| crystal | case | method | remark | result |
|---|---|---|---|---|
| SiOCN (amorphous, 11 at% H, model formula Si40O40N18C10H14) | reaction Si-O + HF → Si-F + H-O of one molecule with one Si-O bond, at the bond with the lowest transition state found | PBE0-D3(BJ) on r2SCAN+rVV10 geometries | barely checked against measurements; the glass is a bond-switching model; probably about 0.2 eV too low, to judge by coupled cluster on molecules | Ea (from the molecule's lowest state next to the bond) 0.82 eV |
| amorphous SiO2 with 4.1 OH/nm² | reaction Mo(cht)(CO)3 → Mo(cht)(CO)2* + CO (Mo(cht)(CO)3 = tricarbonyl(cycloheptatriene)molybdenum), 1.45 nm² cell | rev-vdW-DF2//r2SCAN+rVV10 | r2SCAN+rVV10 missed its lab check on barriers; one patch of a glass that a learned potential made; the slab has a lower form | reaction barrier from the adsorbed state 1.86 eV; ΔETS (vs. separated reactants) 0.83 eV |